Simulation summary

[r2SCAN+rVV10] Ag3Au3Ge10P12 (space group R3m): volume = 19.4 Å³ per atom
[r²SCAN] LiNbO2 (space group P63/mmc): electronic permittivity = 8.26, lowest optical vibration at Γ = 71 cm⁻¹, highest vibration at Γ, with the longitudinal shift = 733 cm⁻¹
[r²SCAN] delafossite silver chromite: energy of formation = -1.67 eV per atom
[HSE06+D3] MgSbSe2Cl (space group P2_1/m) (remark: without LO-TO splitting): top optical phonon = 324 cm⁻¹
[r²SCAN] Mo4Ga3Al17 (space group P321): shear modulus = 103 GPa, Young's modulus = 245 GPa
[r²SCAN] Heusler Fe2TiSn: bulk modulus = 132 GPa
[Ziman's formula (on r2SCAN's electron-phonon coupling, with PBEsol's spin-orbit correction)] Lu2ZrN3 (space group I4/mmm), spin-orbit: if heavy: rise of the phonon-limited resistivity with temperature at 300 K in r2SCAN, with any correction for spin-orbit coupling = 0.453 % per K
[r²SCAN] MgNiO3 (space group R-3): net moment = 0.00 μB per atom